[PBEsol] Sc3GaAl2N6 (Cm): formation enthalpy = -1.5 eV/atom